Formula, Space group, System, Method, Calculated band gap [eV]
LaIrPtSi2, P4/nmm, "(100) surface, 4.2 Å film", HSE06, 0.00
HfTaC2 (hafnium tantalum carbide), "P4/nmm, tetragonal", "(100)-oriented surface, 4.8 Å thick film", LDA, 0.00
Ag4Hg2Sn2SeS7, "P1, triclinic", -, B1WC, 0.94
Zr8N2O, "C2/m, monoclinic", "(010)-oriented surface, 11.5 Å thick film", LDA, 0.00
NaC (sodium carbide), "Immm, orthorhombic", "(010)-oriented surface, 10.8 Å thick film", r2SCAN+D3(BJ), 3.57
MoCoNi2 intermetallic, -, "thin (001)-oriented layer, approximately 8 Å in thickness, {0001}-oriented with respect to the parent hexagonal axes", HSE06, 0.00
BaSr2Mg2In2, R-3m, "(11-20) surface, 13.0 Å film", SG4, 0.00
K2MnI5Cl, I4mm, -, r2SCAN, 0.00
AlIn4As2Sb3, "Cm, monoclinic", -, evGW0@r2SCAN, 0.55
Ru2PtGa3 intermetallic, "P4/mmm, tetragonal", "(110)-oriented surface, 8.6 Å thick film", v2-sregTM, 0.00
Sc4CN, "C2/m, monoclinic", -, HSE06, 0.00
V5Mo intermetallic, "C2/m, monoclinic", "(110)-oriented surface, 11.0 Å thick film", HSE06, 0.00